Computed values

- Mg2SeS [P-4m2], -2% uniaxial strain along [100]: hybrid DFT (HSE06) cell volume per atom 24.2 Å³/atom
- CO2-III, uniaxial ε_[100] = +2.4%, ε⊥ = 0: HSE06+BSE binding energy of the lowest zero-momentum exciton 4.913 eV, 589 nm refractive index with excitonic contributions included 1.494 [lab value: unstrained CO2 (cubic): refractive index 1.4 (at 589 nm, solid CO2)]
- β-Bi2O3, (001) in-plane biaxial strain of +0.5%: DFT-PBEsol average electron effective mass 0.30 m0
- Y3C [R-3m], at 0.5 GPa: MACE-MPA-0 (machine-learned potential) cell volume per atom 25.7 Å³/atom
- Bi2NiSc [P4/nmm, no. 129]: DFT-PBEsol cell volume per atom 21.6 Å³/atom
- Mo13Ti3 [Amm2, no. 38]: DFT-PBEsol density of electronic states g(E) within roughly 0.4 eV on either side of the Fermi level 0.645 states/eV per atom
- K2MnO8PbV2 [P-3m1, no. 164], in the K2BaMnV2O8 lattice: N12 magnetic moment per atom 0.36 μB per atom
- BHf4O3 [Pm-3m, no. 221]: DFT-PBEsol density of electronic states g(E) within roughly 0.2 eV on either side of the Fermi level 0.424 states/eV per atom, Voigt–Reuss–Hill shear modulus 93.78 GPa, Young's modulus E in the Hill approximation 245.9 GPa, elastic stiffness c11 462.6 GPa, elastic stiffness c12 93.97 GPa, elastic stiffness c44 57.50 GPa
- NbSe6Te2W3 [P-6m2, no. 187], -1.6% [1-100] uniaxial strain: DFT (LDA) calculated band gap 0.00 eV
- Hg2S3Sn4Te3 [Pm, no. 6]: DFT-PBEsol hole conductivity effective mass (directional harmonic mean) 0.350 m0
- RhTe3Y4 [Cmmm, no. 65]: DFT-PBEsol density of electronic states g(E) within roughly 0.2 eV on either side of the Fermi level 0.680 states/eV per atom
- rock-salt YN [Fm-3m], -0.75% uniaxial strain along [001]: DFT-PBEsol R(589 nm) 28.42 %, refractive index at 589 nm 2.830, extinction coefficient at 589 nm 1.070, refractive index at 193 nm 2.513, extinction coefficient at 193 nm 1.267
- C8H10P2 [P2_1/c, no. 14], under an applied pressure of 1 GPa: r2SCAN+D3(BJ) d_max from H to its first coordination shell 1.102 Å, volumetric change -9.626 %
- Pd5Zn3 [Cmmm, no. 65], (010) in-plane biaxial strain of +3%: DFT (r2SCAN) density of electronic states g(E) within roughly 0.2 eV on either side of the Fermi level 0.350 states/eV per atom, E_strained − E_unstrained 13.68 meV/atom, ⟨σ∥⟩ (tension positive) 4.811 GPa
- TiPd [P4/nmm]: DFT (r2SCAN) calculated band gap 0.00 eV
- HgNi2Sc3 [P4/mmm, no. 123]: DFT-PBEsol density of electronic states g(E) within roughly 0.2 eV on either side of the Fermi level 0.687 states/eV per atom, Voigt–Reuss–Hill shear modulus 45.07 GPa, Young's modulus E in the Hill approximation 118.5 GPa, elastic stiffness c11 172.7 GPa, elastic stiffness c12 65.17 GPa, elastic stiffness c13 84.27 GPa